Ag$_2$GeS$_4$Si (Pmn2$_1$) / r²SCAN / hole mass (along a) 0.35 m_e / hole mass (along b) 0.85 m_e / hole mass (along c) 3.6 m_e
C$_5$H$_5$Cl$_2$Ru (C2/c) / r2SCAN+rVV10 / hole mass (at 28° from [101]) 16 m_e / hole mass (along b) 18 m_e / hole mass (at 11° from [10−1]) 50 m_e
BiNbO4 (C2) / r²SCAN / hole mass (at 9° from the normal to the bc plane) 0.77 m_e / hole mass (along b) 1.2 m_e / hole mass (at 9° from c) 3.6 m_e
Cu$_2$MgP$_4$ (Fddd) / r²SCAN / hole mass (along b) 0.42 m_e / hole mass (along c) 0.56 m_e / hole mass (along a) 0.69 m_e